DFT results

Crystal	Space group	System	Theory	Remark	Result
tetragonal Ti5Pd	P4/mmm	-	WC	-	density of states within about 0.2 eV of the Fermi level 1.290 states/eV per atom
cubic Ta6AgSn	Pm-3	-	SevenNet-0 (machine-learned potential)	without LO-TO splitting	highest zone-center phonon 169 cm⁻¹
Cu3In	P63/mmc	-	LAK	-	density of states within about 0.2 eV of the Fermi level 0.294 states/eV per atom
Ti5Ir	Cmmm	-	r²SCAN	-	density 7.378 g/cm³; mean distance to the nearest neighbour 2.688 Å; lattice constant a 4.495 Å; lattice constant b 13.97 Å; lattice constant c 3.093 Å; mean distance from the Ti site to its first shell of neighbours 2.892 Å
CsMg4PAs2	P4/mmm	at 4.5 GPa	PBEsol	doubtful	mean electronic relative permittivity 8.123; long-wavelength refractive index (mean over directions) 2.850
Zr8CuAgGa2	P422	-	PET-OMat-S (machine-learned potential)	-	transverse speed of sound in a polycrystal 1.931 km/s; elastic Debye temperature 237.3 K
orthorhombic Cd2SrS3	Immm	-	PBEsol	-	bulk modulus 68 GPa
monoclinic AgPbBr3	Pm	(001) biaxial strain, ε∥ = +2.4%, ε⊥ = 0	PBEsol	-	mean electronic relative permittivity 4.478; long-wavelength refractive index (mean over directions) 2.116
tetragonal Cd2SnSiAs4	I-42m	-	HSE06	-	lowest optical phonon at the zone centre (negative if imaginary) 52.25 cm⁻¹
orthorhombic TaMoCo2	Cmmm	-	HSE06	doubtful: it includes the strain energy of another functional's geometry	formation energy 0.34 eV per atom
kesterite-type MgCu2SnSe4	-	[110], [001] shear strain component = +3%	PBEsol	-	lowest optical phonon at the zone centre (negative if imaginary) 55.93 cm⁻¹
orthorhombic Al3As2P	Imm2	-	r²SCAN	-	hole mass (harmonic mean over directions) 0.299 m_e